Computed values

A C atom (in C2H5; bonded to 2 H and C, and to Ga of the surface) of reacted GaEt3 (split into C4H10Ga (on O) and C2H5 (on Ga)) on clean amorphous InGaZnO$_{4}$ surface (coverage 0.86 per nm²) was studied in PBEsol ΔSCF on r2SCAN+rVV10 geometries (remark: not checked against measurements; one small patch, and a learned potential made the glass; other products may be lower), where its core-level C 1s binding-energy shift (relative to C bonded to 2 H, C and Ga in gaseous GaEt3) equals -0.14 eV.

gaseous NiF2 (name: nickel difluoride) was studied in ωB97M-V without VV10//ωB97X-D3(BJ), where its dipole moment equals 0.00 D.

gaseous Zr(CH2tBu)Cl3 (name: trichloro(neopentyl)zirconium) was studied in ωB97M-V//ωB97X-D3(BJ), where its Zr 4d share of the extra electron's orbital in the relaxed anion equals 75 %, its Cl 3p share of the extra electron's orbital in the relaxed anion equals 9 %, its Zr 5s share of the extra electron's orbital in the relaxed anion equals 6 %, its share of the extra electron's orbital in the relaxed anion that lies outside the free atoms' occupied shells equals 6 % and its root-mean-square radius of the extra electron's orbital in the relaxed anion equals 1.6 Å.

Within PBEsol ΔSCF on r2SCAN+rVV10 geometries, a C atom (in C14H17Ru; bonded to 2 H and C, and to 2 Ru of the surface) of the adsorbed product of the step Ru(EtCp)2 → C14H17Ru* + H* (Ru(EtCp)2 dissociates at a C-H bond of an ethyl's CH3) on 0.25 ML O(hcp)/Ru(0001)-(2×2) (coverage 0.99 per nm²) (remark: its lab check passed, but had no case like this; the product may have lower forms) is found to have a core-level C 1s binding energy (from the Fermi level, calibrated to one measured line) of 283.67 eV.

Within HSE06 hybrid DFT, an O vacancy with added N near the interface of amorphous HfO2 on amorphous In2O3 (1.3 Å into the amorphous In2O3 from interface 1) (remark: one site in one model) is found to have a net spin moment (charge state +1) of 0.00 μB, a length of the N atom's shortest bond, to O (charge state +1) of 1.53 Å and an intrinsic atomic orbital (IAO) charge of the N atom (charge state +1) of -0.60 e.

The point defect Mo$_{i}$ in c-elemental silicon (neutral, 1e20 defects/cm³) was studied in HSE06 (partly with r2SCAN force constants) + T-matrix and Boltzmann transport (remark: the same calculation in r2SCAN missed its lab check; from a small supercell, whose images affect the defect strongly), where its mean phonon-defect scattering rate (1 THz) equals 0.35 ns⁻¹, its mean phonon-defect scattering rate (1.5 THz) equals 2.1 ns⁻¹, its mean phonon-defect scattering rate (2 THz) equals 7.9 ns⁻¹, its mean phonon-defect scattering rate (3 THz) equals 65 ns⁻¹, its mean phonon-defect scattering rate (4 THz) equals 170 ns⁻¹ and its mean phonon-defect scattering rate (6 THz) equals 190 ns⁻¹.

The band of the C-C stretch of CH3 bonded to C (mixed with the rock of CH3 bonded to C; bend of CH bonded to two C and Ru; one mode per cell) at the reacting site after the step O-H* + Ru(EtCp)(dmpd) → O-Ru(EtCp)* + Hdmpd (dmpd = 2,4-dimethylpentadienyl) on α-cristobalite SiO$_{2}$(101) slab bearing 4.9 single silanols (≡Si-OH) per square nanometer of surface (1.6 nm² cell) was studied in r2SCAN+rVV10 (remark: not checked against measurements; the product may have lower forms), where its infrared intensity (per cell, field normal to the surface) equals 0.2 km/mol.

Within LAK + Boltzmann transport with a constant mean free path, Re$_{7}$B$_{3}$ in P6$_{3}$mc, No. 186 (r2SCAN structure) (remark: the same calculation in r2SCAN missed its lab check; a component's sign depends on the scattering that is assumed) is found to have an ordinary weak-field Hall coefficient at 295 K (negative if electron-like) (field along a) of -0.310 ×10⁻¹⁰ m³/C, an ordinary weak-field Hall coefficient at 295 K (negative if electron-like) (field along c) of -1.95 ×10⁻¹⁰ m³/C and an ordinary weak-field Hall coefficient at 295 K (negative if electron-like) (averaged over directions) of -0.855 ×10⁻¹⁰ m³/C.

Cl-substituted β-Ga$_{2}$O$_{3}$ (C2/m, Cl on O sites, Cl/(Cl+O) = 5.56 at.%, 3.2×10²¹ cm⁻³) (periodic array of neutral dopants, site beside 3 Ga (1 of them tetrahedral), at the undoped r2SCAN lattice, no spin-orbit coupling) was studied in r2SCAN meta-GGA (remark: not checked against measurements), where its Fermi level above the conduction band edge (undoped host with as many electrons in rigid bands) equals 1.895 eV and its density of states at the Fermi level (undoped host with as many electrons in rigid bands) equals 3.6e+21 per eV per cm³.

Within r2SCAN ΔSCF on r2SCAN+rVV10 geometries, a C atom (in CH3O3S; bonded to 3 H and S) of reacted MeSO3H (split into CH3O3S (on Al) and H (on O)) on amorphous Al$_{2}$O$_{3}$ with 7.2 OH groups/nm² (coverage 0.90 per nm²) (remark: not checked against measurements; one small patch, and a learned potential made the glass; the surface is metastable, as it has a lower form; other products may be lower) is found to have a core-level C 1s binding-energy shift (relative to C bonded to 3 H and S in gaseous MeSO3H) of -0.74 eV, an initial-state part of the C 1s shift (relative to C bonded to 3 H and S in gaseous MeSO3H) of 0.02 eV and a final-state (screening) part of the C 1s shift (relative to C bonded to 3 H and S in gaseous MeSO3H) of -0.76 eV.

Within DD-r2SCAN, the point defect C$_{i}$ in baddeleyite-type hafnium dioxide (net spin 0 μB at charge +4 and 1 μB at charge +3, in a metastable form at charge +4) (remark: one charge is never the lowest (negative U); such values missed their lab check) is found to have a vertical emission energy if radiative (electron capture at charge +4) of 1.59 eV and a vertical photoionization energy (electron release from charge +3) of 6.05 eV.

Within r2SCAN with a full core hole, an O atom (neighbours Zn at 1.94 Å (which has 4 O), Zn at 1.95 Å (4 O), Zn at 2.01 Å (4 O), Zn at 2.02 Å (3 O); 2.6 Å from the defect) at an O vacancy (charge 0; the missing O was bonded to 1 In and 3 Zn; nearest metals Zn at 1.5 Å, Zn at 1.7 Å, In at 1.9 Å, Zn at 2.5 Å and Zn at 3.6 Å) in a-In–Ga–Zn–O with cation ratio In:Ga:Zn = 1:1:4 (1 eV broadening, energy scale calibrated to ZnO's measured peak) (remark: not checked against measurements; a learned potential made the glass) is found to have a peak cross-section of the O K-edge absorption (the only peak) of 1.12 Mb.

gaseous Ni(CNMe) (name: (methyl isocyanide)nickel) was studied in ωB97M-V//ωB97X-D3(BJ), where its change in the cation's energy on relaxing from the neutral's geometry equals -0.28 eV.

Within r2SCAN meta-GGA, the P21/c monoclinic phase of Hf$_{0.5}$Zr$_{0.5}$O$_{2}$ with Sb dopants at 12.5% of cation sites and charge-neutralizing O vacancies at 3.12% of sites (stress-free, one quasi-random Hf14Zr14Sb4O62 cell) (remark: not checked against measurements) is found to have a mean optical permittivity of 4.91.

An O atom (bonded to 3 Hf at 2.07 to 2.18 Å; 4.1 Å into the amorphous HfO2 from the electrode's outer plane) in a stack of amorphous HfO2 between TiN(001) electrodes was studied in LAK ΔSCF on r2SCAN geometries (remark: atoms' shifts narrowly missed their lab check; one small model of the interface; the stack has a lower, rebuilt form; the oxide's binding energies are probably too high), where its core-level O 1s binding energy (from the Fermi level, calibrated to one measured line) equals 531.23 eV.

the gas-phase reaction Y(OiPr)3 + H2O → Y(OH)(OiPr)2 + iPrOH was studied in ωB97M-V//PBE0-D3(BJ) (remark: not checked against measurements), where its reaction enthalpy at 298 K equals 5.1 kJ/mol, its Gibbs energy of reaction at 298 K and 1 bar equals -2 kJ/mol, its Gibbs energy of reaction at 500 K and 1 bar equals -8 kJ/mol and its Gibbs energy of reaction at 700 K and 1 bar equals -16 kJ/mol.

A15 V$_{3}$Ir in Pm$\bar{3}$n, No. 223 (r2SCAN structure) was studied in r2SCAN + SOC, where its mean Fermi velocity equals 4.27 ×10⁵ m/s.

MoI$_{2}$* on tetragonal MoSi$_{2}$(110) (Mo/Si termination) was studied in r2SCAN+rVV10//rev-vdW-DF2 (remark: the same calculation in rev-vdW-DF2 missed its lab check), where its formation energy (against Mo(s), HI(g) and H2(g)) equals -3.05 eV.

Within PBE0-D3(BJ)//ωB97X-D3(BJ), Ge(OH)$_{2}$⁺ formation from gas-phase GeF(OH)$_{2}$ (e⁻ + GeF(OH)$_{2}$ → Ge(OH)$_{2}$⁺ + F + 2e⁻) (remark: not checked against measurements) is found to have a thermochemical threshold energy at 0 K of 12.69 eV.

Within r2SCAN-D4//ωB97X-D3(BJ), electron ionization of gaseous VO(OH)$_{3}$ with neutral loss of VO(OH)$_{2}$ to leave OH⁺ and 2 free electrons (remark: not checked against measurements) is found to have a thermochemical threshold energy at 0 K of 17.30 eV.

Within HSE06 on r2SCAN geometries, a Ga atom (bonded to 4 O and 1 H; to 4 O without the defect; 1.78 Å from the defect) at an O vacancy holding two H (charge +2; as one H on metal and a hydroxyl; the missing O was bonded to 3 Ga; nearest metals Ga at 1.6 Å, Ga at 2.0 Å, Ga at 2.7 Å, Ga at 3.4 Å and Ga at 3.4 Å) in non-crystalline Ga-Zn oxide of metal composition Ga:Zn = 2:1 (remark: such values missed their lab check; a learned potential made the glass; includes a lasting rearrangement of the glass) is found to have a quadrupole coupling C_Q of ⁷¹Ga of 24.5 MHz.

Within HSE06 ΔSCF on r2SCAN geometries, a Ga atom (neighbours O at 1.80, 1.82, 1.83 and 1.88 Å; nearest metal Ga at 2.90 Å; 2.25 Å from the defect) at interstitial H (charge +1; as a hydroxyl; nearest metals Ga at 2.2 Å, Zn at 2.4 Å, Zn at 2.5 Å, Zn at 2.6 Å and Ga at 2.7 Å) in non-crystalline Ga-Zn oxide of metal composition Ga:Zn = 1:1 (remark: not checked against measurements; a learned potential made the glass; without the cell's charged background, about 0.2 eV higher per unit of positive charge) is found to have a core-level Ga 2p binding-energy shift (relative to its element's mean in the defect-free film) of 0.77 eV.

the reaction Ir(MeCp)(chd)(g) + 9/4 CH3OH(g) → Ir(s) + 6 C2H4(g) + 9/4 CO(g) (chd: 1,3-cyclohexadiene) was studied in RPBE//rev-vdW-DF2 (remark: this method missed its lab check, putting depositions too far uphill), where its electronic reaction energy equals 2.75 eV, its reaction free energy with each gas at 1 bar (200 °C) equals -1.75 eV, its reaction free energy with each gas at 1 bar (300 °C) equals -2.58 eV and its reaction free energy with each gas at 1 bar (400 °C) equals -3.41 eV.

Within r2SCAN+rVV10, polar orthorhombic (Pca21) HfO$_{2}$ with Ca on 6.25% of the cation sites and compensating vacancies on 3.12% of the O sites (stress-free, one quasi-random Hf30Ca2O62 cell) is found to have a volume per cation site of 33.46 Å³ and a mean polar displacement of the anions from their fluorite sites of 0.267 Å.